Within r²SCAN+rVV10, tetragonal (P42/nmc) HfO2:Ca with Ca at a cation-site fraction of 3.12% and compensating V_O at an O-site fraction of 1.56% (on a (111) polar-phase template at +1% epitaxial strain, in its own energetically favored orientation, one Hf31CaO63 quasirandom configuration) (remark: the tetragonal cell is distorted, and is tetragonal only on average) is found to have a mean Born effective charge of Ca of 2.52 e, a mean Born effective charge of Hf of 5.18 e and a mean Born effective charge of O of -2.59 e. Within r²SCAN+rVV10, tetragonal (P42/nmc) ZrO2 doped with Ca on 3.12% of the cation sites, with compensating vacancies on 1.56% and uncompensated vacancies on 3.12% of the O sites (zero pressure, one Zr31CaO61 SQS) is found to have a mean Born effective charge of Ca of 2.54 e, a mean Born effective charge of Zr of 5.32 e and a mean Born effective charge of O of -2.75 e. P21/c ZrO2 with 3.12% of the cations replaced by Ca and 3.12% by Mo (zero pressure, one Zr30CaMoO64 SQS) was studied in r²SCAN+rVV10, where its mean Born effective charge of Ca equals 2.56 e, its mean Born effective charge of Zr equals 5.32 e, its mean Born effective charge of Mo equals 6.45 e and its mean Born effective charge of O equals -2.64 e. Pca2₁ ZrO2 with 3.12% Ca on cation sites, compensated by vacancies on 1.56% of O sites (film orientation (111), -3% biaxial strain, Zr31CaO63 simulation cell, one quasi-random structure) was studied in r²SCAN+rVV10, where its mean Born effective charge of Ca equals 2.58 e, its mean Born effective charge of Zr equals 5.35 e and its mean Born effective charge of O equals -2.67 e. tetragonal (P42/nmc) ZrO2:Ca with Ca at a cation-site fraction of 6.25% and compensating V_O at an O-site fraction of 3.12% (on a (001) polar-phase template at -2% epitaxial strain, in its own energetically favored orientation, one Zr30Ca2O62 quasirandom configuration) was studied in r²SCAN+rVV10, where its mean Born effective charge of Ca equals 2.52 e, its mean Born effective charge of Zr equals 5.41 e and its mean Born effective charge of O equals -2.70 e. Within r²SCAN+rVV10, Ca-doped monoclinic HfO2 (P21/c) with Ca on 6.25% of cation sites and charge-compensating vacancies on 3.12% of O sites (on a (001) polar-phase template at +2% epitaxial strain, in its own energetically favored orientation, one Hf30Ca2O62 quasirandom configuration) is found to have a mean Born effective charge of Ca of 2.52 e, a mean Born effective charge of Hf of 5.07 e and a mean Born effective charge of O of -2.53 e.